First-principles data

Nb$_{2}$W$_{2}$MoC$_{5}$ (P3m1, no. 156), neutral missing molybdenum atom, 40-atom supercell / v2-sregTM / mean density of states in a window of roughly ±0.4 eV centred on E$_{F}$: 0.405 states/eV per atom
TaMo$_{11}$Ir$_{4}$ (Immm, no. 71), close dopant pair / DFT-HSE06 / mean density of states in a window of roughly ±0.4 eV centred on E$_{F}$: 0.833 states/eV per atom
RhCoZnAl (F$\bar{4}$3m, no. 216), neutral missing zinc atom, 32-atom supercell / HSE12 / mean density of states in a window of roughly ±0.4 eV centred on E$_{F}$: 0.308 states/eV per atom
Nb$_{2}$WMo$_{8}$ (C2/m, no. 12) / EV93 / mean density of states in a window of roughly ±0.4 eV centred on E$_{F}$: 0.536 states/eV per atom
AgPd$_{3}$Zn$_{2}$Si$_{4}$ (C2, no. 5) / DFT-r2SCAN / mean density of states in a window of roughly ±0.4 eV centred on E$_{F}$: 0.270 states/eV per atom / modulus of rigidity (Hill average): 42.39 GPa / E$_{Hill}$: 113.6 GPa / energy of mixing ΔE$_{mix}$ (reference states: Pd$_{2}$ZnSi$_{2}$ and Ag$_{2}$ZnSi$_{2}$, both in space group C2/m): -5.558 meV/atom / Poisson's ratio (Voigt–Reuss–Hill average): 0.340 / longitudinal sound velocity v$_{l}$ (polycrystalline): 5.077 km/s
Ni2AuGa (P4/mmm), neutral Au vacancy, 32-atom cell / DFT-PBEsol / mean density of states in a window of roughly ±0.4 eV centred on E$_{F}$: 0.777 states/eV per atom
TaPdNiTe3, sheet / vdW-DF-cx (remark: doubtful) / mean density of states in a window of roughly ±0.4 eV centred on E$_{F}$: 0.455 states/eV per atom
Au$_{3}$Sn$_{2}$Sb$_{2}$ (C2/m, no. 12), substitutional silver impurity at the gold site (7-fold site), 1-in-12 replacement / DFT-HSE06 / mean density of states in a window of roughly ±0.4 eV centred on E$_{F}$: 0.357 states/eV per atom
ordered Zr$_{0.5}$Ti$_{1.5}$Ru (P4/mmm, no. 123) / HISS / mean density of states in a window of roughly ±0.4 eV centred on E$_{F}$: 0.526 states/eV per atom
Sc$_{4}$BiSe$_{3}$ (Pmmm, no. 47) / HISS / mean density of states in a window of roughly ±0.4 eV centred on E$_{F}$: 0.449 states/eV per atom
La$_{2}$Pt$_{4}$AuSn$_{3}$ (P$\bar{4}$m2, no. 115) / WC / mean density of states in a window of roughly ±0.4 eV centred on E$_{F}$: 0.591 states/eV per atom
ordered Ba$_{0.5}$Sr$_{2.5}$Mg$_{2}$ (P4/mmm, no. 123), neutral native strontium interstitial, 40-atom supercell / r2SCAN+SOC / mean density of states in a window of roughly ±0.4 eV centred on E$_{F}$: 0.966 states/eV per atom
ZrInTe (P4/nmm) / HSEsol / mean density of states in a window of roughly ±0.4 eV centred on E$_{F}$: 0.405 states/eV per atom
ordered Hf$_{0.25}$Zr$_{0.5}$Ti$_{0.25}$N (P3m1, no. 156) / WC / mean density of states in a window of roughly ±0.4 eV centred on E$_{F}$: 0.295 states/eV per atom
Cr3Si-type V$_{3}$Ni, substitutional antimony impurity at the nickel site, Sb doping level: 25% / DFT-HSE06 / mean density of states in a window of roughly ±0.4 eV centred on E$_{F}$: 0.876 states/eV per atom
BaMg$_{2}$AuSi (I4mm, no. 107) / HSE12s / mean density of states in a window of roughly ±0.4 eV centred on E$_{F}$: 0.366 states/eV per atom
La$_{5}$Ir$_{2}$Sb (Fmmm, no. 69), neutral missing lanthanum atom (3-fold site), 32-atom supercell / DFT-r2SCAN / mean density of states in a window of roughly ±0.4 eV centred on E$_{F}$: 0.872 states/eV per atom
Hf$_{3}$Nb$_{4}$C$_{2}$N$_{5}$ (Cm, no. 8), neutral missing nitrogen atom (site 3 of 5), 42-atom supercell / OFR2 / mean density of states in a window of roughly ±0.4 eV centred on E$_{F}$: 0.341 states/eV per atom
NbSi$_{2}$ (P3$_{1}$12, no. 151), neutral missing niobium atom, 27-atom supercell / DFT-PBEsol / mean density of states in a window of roughly ±0.4 eV centred on E$_{F}$: 0.325 states/eV per atom
Y$_{8}$CTe$_{4}$Se$_{3}$ (R$\bar{3}$m, no. 166), neutral missing yttrium atom (13-fold site), 32-atom supercell / DFT-r2SCAN / mean density of states in a window of roughly ±0.4 eV centred on E$_{F}$: 0.318 states/eV per atom
Ag$_{2}$CuTiS$_{4}$ (I$\bar{4}$2m, no. 121), neutral missing silver atom, 40-atom supercell / DFT-PBEsol (remark: doubtful: the average over energy may be far from the value at the Fermi level itself, and can even change the other way) / mean density of states in a window of roughly ±0.4 eV centred on E$_{F}$: 0.589 states/eV per atom
Ir$_{3}$Co$_{4}$Ag (P2/m, no. 10), substitutional manganese impurity at the cobalt site (site 1 of 3), 1-in-16 replacement / TM / mean density of states in a window of roughly ±0.4 eV centred on E$_{F}$: 1.132 states/eV per atom / DOS spin polarization near E$_{F}$: -31.11 % / M$_{tot}$ per cell: 34.23 μB / largest local spin magnetic moment μ$_{spin}$: 3.324 μB
MnFe$_{2}$PtCo$_{2}$ (P2/m, no. 10) / DFT-PBEsol / mean density of states in a window of roughly ±0.4 eV centred on E$_{F}$: 0.898 states/eV per atom / DOS spin polarization near E$_{F}$: -56.13 % / largest local spin magnetic moment μ$_{spin}$: 3.281 μB
Mg3Y3CuZnAl (P-6), neutral Y vacancy, 27-atom cell / DFT-HSE06 / mean density of states in a window of roughly ±0.4 eV centred on E$_{F}$: 0.586 states/eV per atom
Pd$_{20}$Te$_{7}$ (R$\bar{3}$, no. 148), substitutional molybdenum impurity at the palladium site (site 1 of 4), 1-in-20 replacement / r2SCAN+SOC / mean density of states in a window of roughly ±0.4 eV centred on E$_{F}$: 0.495 states/eV per atom
RuIrPd (P3m1, no. 156), neutral missing iridium atom (site 1 of 2), 54-atom supercell / optPBE-vdW / mean density of states in a window of roughly ±0.4 eV centred on E$_{F}$: 1.113 states/eV per atom
1T-VS$_{2}$ (P$\bar{3}$m1, no. 164) / PBEsol+SOC / mean density of states in a window of roughly ±0.4 eV centred on E$_{F}$: 0.644 states/eV per atom / largest local spin magnetic moment μ$_{spin}$: 0.500 μB / largest orbital moment magnitude on any atom: 0.005 μB
VRh$_{3}$ (P6$_{3}$/mmc, no. 194), neutral rhodium antisite on the vanadium site, 24-atom supercell / HSE03 / mean density of states in a window of roughly ±0.4 eV centred on E$_{F}$: 0.710 states/eV per atom
Zr$_{5}$Te$_{6}$ (P$\bar{3}$m1, no. 164), substitutional phosphorus impurity at the tellurium site (site 3 of 3), 1-in-18 replacement / r2SCAN+SOC / mean density of states in a window of roughly ±0.4 eV centred on E$_{F}$: 0.555 states/eV per atom
Au$_{13}$Cu$_{3}$ (Amm2, no. 38) / HSE12s (remark: doubtful) / mean density of states in a window of roughly ±0.4 eV centred on E$_{F}$: 0.206 states/eV per atom
Hf$_{2}$TaS$_{4}$Se$_{2}$ (P$\bar{3}$m1, no. 164), substitutional tellurium impurity at the sulfur site (site 1 of 2), Te doping level: 25% / MS1 / mean density of states in a window of roughly ±0.4 eV centred on E$_{F}$: 0.334 states/eV per atom
Co$_{3}$Si (P6$_{3}$/mmc, no. 194), substitutional indium impurity at the cobalt site, 1-in-18 replacement / r2SCAN+rVV10 / mean density of states in a window of roughly ±0.4 eV centred on E$_{F}$: 1.063 states/eV per atom